DFT results

DD-RSH-CAM predicts that the Sc_Sn defect in rutile SnO2 (remark: a lower state may be missing; this method missed its lab check on levels) has a zero-phonon line (ZPL) for electron capture at q = 0 of 2.33 eV, a structural relaxation energy after a defect of charge 0 captures an electron of 1.41 eV, an average phonon energy for electron capture in charge state 0 of 50 meV, a lower-bound Huang-Rhys factor for capture of an electron by the defect with charge 0 of 28.3, a classical energy barrier to non-radiative electron capture by the defect in charge state 0 of 0.15 eV and an Eem (radiative e⁻ capture, initial charge 0) of 0.92 eV.
DD-RSH-CAM predicts that the Ru_In defect in InN (remark: an unsure finite-size correction; this method missed its lab check on levels) has an E_ZPL (hole capture, initial charge +2) of 0.45 eV, a reorganization energy for hole capture by the q = +2 defect of 0.41 eV, a mean energy of the phonons coupled to hole capture by a centre of charge +2 of 72 meV, a lower limit on the Huang–Rhys factor for hole capture by a center of charge +2 of 5.7 and a classical barrier for nonradiative hole capture in charge state +2 of 0.00 eV.
r²SCAN with HSE06 band edges predicts that the Hf_Si defect in alpha-Si3N4 (Wyckoff position 6c, coordinated by 4 N at an average distance of 1.74 Å) has an E_ZPL (hole capture, initial charge -1) of 5.31 eV, a reorganization energy for hole capture by the q = -1 defect of 1.25 eV, a mean energy of the phonons coupled to hole capture by a centre of charge -1 of 80 meV, a lower limit on the Huang–Rhys factor for hole capture by a center of charge -1 of 15.6, a classical barrier for nonradiative hole capture in charge state -1 of 3.28 eV and a PL band width W(300 K) for hole capture by the -1 state of 0.78 eV.
HSE06 gives the Ni_Ga defect in monoclinic ordered Ga0.125Al0.875N in Cm, no. 8 (chemically ordered alloy) (remark: this method missed its lab check on levels) a zero-phonon line (ZPL) for electron capture at q = 0 of 3.07 eV, a structural relaxation energy after a defect of charge 0 captures an electron of 0.64 eV, an average phonon energy for electron capture in charge state 0 of 87 meV, a lower-bound Huang-Rhys factor for capture of an electron by the defect with charge 0 of 7.3, a classical energy barrier to non-radiative electron capture by the defect in charge state 0 of 2.31 eV and an Eem (radiative e⁻ capture, initial charge 0) of 2.43 eV.
r²SCAN with HSE06 band edges predicts that the Ge_Nb defect in zeta-Nb2O5 (remark: this method missed its lab check on levels) has a zero-phonon line (ZPL) for electron capture at q = 0 of 2.91 eV, a structural relaxation energy after a defect of charge 0 captures an electron of 0.62 eV, an average phonon energy for electron capture in charge state 0 of 62 meV, a lower-bound Huang-Rhys factor for capture of an electron by the defect with charge 0 of 10.1, a classical energy barrier to non-radiative electron capture by the defect in charge state 0 of 2.10 eV and a luminescence band width at 300 K for capture of an electron by the defect with charge 0 of 0.51 eV.
DD-RSH-CAM gives the W_Si defect in 4H-SiC in P6_3mc, no. 186 (substitutional site 2a, coordination number 4 with C ligands, mean bond length at the site 1.88 Å) an E_ZPL (hole capture, initial charge 0) of 1.74 eV, a reorganization energy for hole capture by the q = 0 defect of 0.34 eV, a mean energy of the phonons coupled to hole capture by a centre of charge 0 of 91 meV, a lower limit on the Huang–Rhys factor for hole capture by a center of charge 0 of 3.8, a classical barrier for nonradiative hole capture in charge state 0 of 1.43 eV and an emission peak energy for radiative hole capture in charge state 0 of 1.40 eV.
r²SCAN with HSE06 band edges predicts that the Si_Ta defect in ferroelectric TaLiO3 (remark: this method missed its lab check on levels) has a zero-phonon line (ZPL) for electron capture at q = 0 of 4.16 eV, a structural relaxation energy after a defect of charge 0 captures an electron of 1.34 eV, an average phonon energy for electron capture in charge state 0 of 65 meV, a lower-bound Huang-Rhys factor for capture of an electron by the defect with charge 0 of 20.6, a classical energy barrier to non-radiative electron capture by the defect in charge state 0 of 1.48 eV and a luminescence band width at 300 K for capture of an electron by the defect with charge 0 of 0.75 eV.
r²SCAN+rVV10 with HSE06 band edges gives interstitial Ta in AlSb in F-43m (remark: a lower state may be missing) an E_ZPL (hole capture, initial charge 0) of 1.06 eV, a reorganization energy for hole capture by the q = 0 defect of 0.13 eV, a mean energy of the phonons coupled to hole capture by a centre of charge 0 of 31 meV, a lower limit on the Huang–Rhys factor for hole capture by a center of charge 0 of 4.1, a classical barrier for nonradiative hole capture in charge state 0 of 1.72 eV and a PL band width W(300 K) for hole capture by the 0 state of 0.20 eV.
HSE06 predicts that the Zn_i defect in cubic Cu2O in Pn-3m, no. 224 (remark: a lower state may be missing; this method missed its lab check on levels) has an E_ZPL (hole capture, initial charge 0) of 1.03 eV, a reorganization energy for hole capture by the q = 0 defect of 0.16 eV, a mean energy of the phonons coupled to hole capture by a centre of charge 0 of 45 meV, a classical barrier for nonradiative hole capture in charge state 0 of 1.17 eV, an emission peak energy for radiative hole capture in charge state 0 of 0.87 eV and a PL band width W(300 K) for hole capture by the 0 state of 0.24 eV.
DD-RSH-CAM predicts that the B_N defect in orthorhombic Si2CN4 in Aea2, no. 41 (site 8b, first coordination shell 1 × C, average site–C distance 1.21 Å) has an E_ZPL (hole capture, initial charge 0) of 3.85 eV, a reorganization energy for hole capture by the q = 0 defect of 2.39 eV, a mean energy of the phonons coupled to hole capture by a centre of charge 0 of 70 meV, a lower limit on the Huang–Rhys factor for hole capture by a center of charge 0 of 34.0, a classical barrier for nonradiative hole capture in charge state 0 of 0.22 eV and an emission peak energy for radiative hole capture in charge state 0 of 1.46 eV.
r²SCAN with HSE06 band edges predicts that the As_Ti defect in tetragonal TiBaO3 in P4mm, no. 99 (remark: the perfect host is probably unstable at 0 K; this method missed its lab check on levels) has an E_ZPL (hole capture, initial charge -1) of 2.10 eV, a reorganization energy for hole capture by the q = -1 defect of 0.92 eV, a mean energy of the phonons coupled to hole capture by a centre of charge -1 of 76 meV, a lower limit on the Huang–Rhys factor for hole capture by a center of charge -1 of 12.0, a classical barrier for nonradiative hole capture in charge state -1 of 0.38 eV and a PL band width W(300 K) for hole capture by the -1 state of 0.66 eV.
r²SCAN+rVV10 with HSE06 band edges predicts that the O_P defect in cubic ordered InAs0.25P0.75 in P-43m, no. 215 (chemically ordered alloy) (remark: a charge may not be stable; this method missed its lab check on levels) has an E_ZPL (hole capture, initial charge 0) of 0.94 eV, a reorganization energy for hole capture by the q = 0 defect of 0.14 eV, a mean energy of the phonons coupled to hole capture by a centre of charge 0 of 26 meV, a lower limit on the Huang–Rhys factor for hole capture by a center of charge 0 of 5.4, a classical barrier for nonradiative hole capture in charge state 0 of 1.12 eV and a PL band width W(300 K) for hole capture by the 0 state of 0.21 eV.
DD-RSH-CAM gives Mg on Ta's site in Ta3N5 in Cmcm (on the 8f site with 6 N neighbours at a mean 2.09 Å) an E_ZPL (hole capture, initial charge 0) of 1.18 eV, a reorganization energy for hole capture by the q = 0 defect of 0.86 eV, a mean energy of the phonons coupled to hole capture by a centre of charge 0 of 98 meV and a classical barrier for nonradiative hole capture in charge state 0 of 0.03 eV.
HSE06 predicts that the Cu_Zr defect in orthorhombic ZrO2 in Pca2_1, no. 29 (remark: this method missed its lab check on levels) has an E_ZPL (hole capture, initial charge -3) of 3.86 eV, a reorganization energy for hole capture by the q = -3 defect of 1.59 eV, a mean energy of the phonons coupled to hole capture by a centre of charge -3 of 50 meV, a lower limit on the Huang–Rhys factor for hole capture by a center of charge -3 of 31.9, a classical barrier for nonradiative hole capture in charge state -3 of 0.81 eV and an emission peak energy for radiative hole capture in charge state -3 of 2.27 eV.
r²SCAN with HSE06 band edges predicts that the Ru_i defect in cubic BAs in F-43m, no. 216 (remark: a lower state may be missing) has a zero-phonon line (ZPL) for electron capture at q = +1 of 1.32 eV, a structural relaxation energy after a defect of charge +1 captures an electron of 0.26 eV, an average phonon energy for electron capture in charge state +1 of 36 meV, a lower-bound Huang-Rhys factor for capture of an electron by the defect with charge +1 of 7.2, a classical energy barrier to non-radiative electron capture by the defect in charge state +1 of 1.07 eV and a luminescence band width at 300 K for capture of an electron by the defect with charge +1 of 0.29 eV.
HSE06 predicts that the Cr_i defect in monoclinic B4C in Cm, no. 8 (remark: a lower state may be missing; this method missed its lab check on levels) has a zero-phonon line (ZPL) for electron capture at q = +2 of 2.62 eV, a structural relaxation energy after a defect of charge +2 captures an electron of 0.20 eV, an average phonon energy for electron capture in charge state +2 of 90 meV, a lower-bound Huang-Rhys factor for capture of an electron by the defect with charge +2 of 2.2, a classical energy barrier to non-radiative electron capture by the defect in charge state +2 of 7.32 eV and an Eem (radiative e⁻ capture, initial charge +2) of 2.42 eV.
DD-RSH-CAM gives the Ta_Al defect in monoclinic Al3YN4 in Cm, no. 8 (ordered compound, not a random alloy, Wyckoff site 2a, 4 × N at d_avg = 1.95 Å) an E_ZPL (hole capture, initial charge +1) of 3.34 eV, a reorganization energy for hole capture by the q = +1 defect of 0.92 eV, a mean energy of the phonons coupled to hole capture by a centre of charge +1 of 72 meV, a lower limit on the Huang–Rhys factor for hole capture by a center of charge +1 of 12.7, a classical barrier for nonradiative hole capture in charge state +1 of 1.61 eV and an emission peak energy for radiative hole capture in charge state +1 of 2.43 eV.
r²SCAN+rVV10 with HSE06 band edges predicts that Ta on Bi's site in BiSbTe3 in P2/m (an ordered alloy) (remark: an unsure finite-size correction; a charge may not be stable; this method missed its lab check on levels) has an E_ZPL (hole capture, initial charge +1) of 0.45 eV, a reorganization energy for hole capture by the q = +1 defect of 0.10 eV and a PL band width W(300 K) for hole capture by the +1 state of 0.17 eV.
r²SCAN with HSE06 band edges + a polaron self-interaction correction gives the Ge_Ti defect in anatase (TiO2) (remark: a charge may not be stable) a zero-phonon line (ZPL) for electron capture at q = +1 of 3.10 eV, a structural relaxation energy after a defect of charge +1 captures an electron of 1.01 eV, an average phonon energy for electron capture in charge state +1 of 60 meV, a lower-bound Huang-Rhys factor for capture of an electron by the defect with charge +1 of 17.0, a classical energy barrier to non-radiative electron capture by the defect in charge state +1 of 1.07 eV and a luminescence band width at 300 K for capture of an electron by the defect with charge +1 of 0.64 eV.
r²SCAN with HSE06 band edges gives interstitial Ru in wurtzite BeO in P63mc (remark: a lower state may be missing; an unsure finite-size correction) an E_ZPL (hole capture, initial charge +1) of 5.37 eV, a reorganization energy for hole capture by the q = +1 defect of 1.66 eV, a mean energy of the phonons coupled to hole capture by a centre of charge +1 of 93 meV, a lower limit on the Huang–Rhys factor for hole capture by a center of charge +1 of 17.9, a classical barrier for nonradiative hole capture in charge state +1 of 2.07 eV and a PL band width W(300 K) for hole capture by the +1 state of 0.95 eV.
DD-RSH-CAM predicts that interstitial Na in Pb2ZrTiO6 in R3m (remark: a lower state may be missing; this method missed its lab check on levels) has an E_ZPL (hole capture, initial charge 0) of 3.11 eV, a reorganization energy for hole capture by the q = 0 defect of 1.04 eV, a mean energy of the phonons coupled to hole capture by a centre of charge 0 of 80 meV, a classical barrier for nonradiative hole capture in charge state 0 of 1.03 eV, an emission peak energy for radiative hole capture in charge state 0 of 2.07 eV and a PL band width W(300 K) for hole capture by the 0 state of 0.71 eV.
r²SCAN with HSE06 band edges + a polaron self-interaction correction gives the Ce_In defect in bixbyite In2O3 (Wyckoff position 24d, coordinated by 6 O at an average distance of 2.19 Å) (remark: not checked against measurements) an E_ZPL (hole capture, initial charge 0) of 2.05 eV, a reorganization energy for hole capture by the q = 0 defect of 0.63 eV, a mean energy of the phonons coupled to hole capture by a centre of charge 0 of 67 meV, a lower limit on the Huang–Rhys factor for hole capture by a center of charge 0 of 9.5, a classical barrier for nonradiative hole capture in charge state 0 of 0.79 eV and a PL band width W(300 K) for hole capture by the 0 state of 0.52 eV.
r²SCAN with HSE06 band edges gives the Mo_i defect in sinoite (Si2ON2) (remark: a lower state may be missing; an unsure finite-size correction) a zero-phonon line (ZPL) for electron capture at q = +2 of 3.93 eV, a structural relaxation energy after a defect of charge +2 captures an electron of 1.54 eV, an average phonon energy for electron capture in charge state +2 of 60 meV, a lower-bound Huang-Rhys factor for capture of an electron by the defect with charge +2 of 25.6, a classical energy barrier to non-radiative electron capture by the defect in charge state +2 of 0.93 eV and a luminescence band width at 300 K for capture of an electron by the defect with charge +2 of 0.79 eV.
r²SCAN with HSE06 band edges + a polaron self-interaction correction predicts that Cl on O's site in ferroelectric LiNbO3 in R3c (remark: this method missed its lab check on levels) has an E_ZPL (hole capture, initial charge 0) of 4.32 eV, a reorganization energy for hole capture by the q = 0 defect of 0.82 eV, a mean energy of the phonons coupled to hole capture by a centre of charge 0 of 81 meV, a lower limit on the Huang–Rhys factor for hole capture by a center of charge 0 of 10.0, a classical barrier for nonradiative hole capture in charge state 0 of 3.75 eV and a PL band width W(300 K) for hole capture by the 0 state of 0.63 eV.
HSE06 gives As on O's site in rutile GeO2 in P42/mnm (remark: not checked against measurements) an E_ZPL (hole capture, initial charge -1) of 3.48 eV, a reorganization energy for hole capture by the q = -1 defect of 0.99 eV, a mean energy of the phonons coupled to hole capture by a centre of charge -1 of 62 meV, a lower limit on the Huang–Rhys factor for hole capture by a center of charge -1 of 15.9, a classical barrier for nonradiative hole capture in charge state -1 of 1.57 eV and an emission peak energy for radiative hole capture in charge state -1 of 2.49 eV.
HSE06 gives the Al_Si defect in α-quartz SiO2 (remark: a lower state may be missing; not checked against measurements) a zero-phonon line (ZPL) for electron capture at q = 0 of 6.48 eV, a structural relaxation energy after a defect of charge 0 captures an electron of 1.34 eV, an average phonon energy for electron capture in charge state 0 of 93 meV, a lower-bound Huang-Rhys factor for capture of an electron by the defect with charge 0 of 14.4, a classical energy barrier to non-radiative electron capture by the defect in charge state 0 of 4.92 eV and an Eem (radiative e⁻ capture, initial charge 0) of 5.14 eV.
DD-RSH-CAM gives the Ni_Al defect in YAG (Al5Y3O12) in Ia-3d, no. 230 (substitutional site 16a, coordination number 6 with O ligands, mean bond length at the site 1.92 Å) (remark: this method missed its lab check on levels) a zero-phonon line (ZPL) for electron capture at q = 0 of 5.15 eV, a structural relaxation energy after a defect of charge 0 captures an electron of 1.21 eV, an average phonon energy for electron capture in charge state 0 of 80 meV, a lower-bound Huang-Rhys factor for capture of an electron by the defect with charge 0 of 15.1, a classical energy barrier to non-radiative electron capture by the defect in charge state 0 of 3.22 eV and an Eem (radiative e⁻ capture, initial charge 0) of 3.94 eV.
DD-RSH-CAM predicts that a Bi-on-Al substitution in 2H-aluminum nitride has an E_ZPL (hole capture, initial charge 0) of 3.34 eV, a reorganization energy for hole capture by the q = 0 defect of 0.73 eV, a mean energy of the phonons coupled to hole capture by a centre of charge 0 of 70 meV, a lower limit on the Huang–Rhys factor for hole capture by a center of charge 0 of 10.4, a classical barrier for nonradiative hole capture in charge state 0 of 2.31 eV and an emission peak energy for radiative hole capture in charge state 0 of 2.60 eV.
r²SCAN with HSE06 band edges gives the Pt_Al defect in CuAu-ordered Ga0.5Al0.5As in P-4m2, no. 115 (chemically ordered alloy) a zero-phonon line (ZPL) for electron capture at q = 0 of 0.95 eV, a structural relaxation energy after a defect of charge 0 captures an electron of 0.15 eV, an average phonon energy for electron capture in charge state 0 of 26 meV, a classical energy barrier to non-radiative electron capture by the defect in charge state 0 of 1.05 eV and a luminescence band width at 300 K for capture of an electron by the defect with charge 0 of 0.22 eV.
r²SCAN with HSE06 band edges gives Rh on Si's site in GeSi3 in P-4m2 (an ordered alloy, on the 1c site with 4 Si neighbours at a mean 2.36 Å) (remark: this method missed its lab check on levels) an E_ZPL (hole capture, initial charge 0) of 0.50 eV.
HSE06 gives the Li_Si defect in Si an E_ZPL (hole capture, initial charge -1) of 0.58 eV, a reorganization energy for hole capture by the q = -1 defect of 0.14 eV, a mean energy of the phonons coupled to hole capture by a centre of charge -1 of 43 meV, a lower limit on the Huang–Rhys factor for hole capture by a center of charge -1 of 3.4, a classical barrier for nonradiative hole capture in charge state -1 of 0.33 eV and an emission peak energy for radiative hole capture in charge state -1 of 0.44 eV.
r²SCAN+rVV10 with HSE06 band edges gives the Sn_Ge defect in cristobalite-like GeSe2 in I-42d, no. 122 an E_ZPL (hole capture, initial charge -2) of 1.82 eV, a reorganization energy for hole capture by the q = -2 defect of 0.57 eV, a mean energy of the phonons coupled to hole capture by a centre of charge -2 of 15 meV, a lower limit on the Huang–Rhys factor for hole capture by a center of charge -2 of 39.0, a classical barrier for nonradiative hole capture in charge state -2 of 0.69 eV and a PL band width W(300 K) for hole capture by the -2 state of 0.41 eV.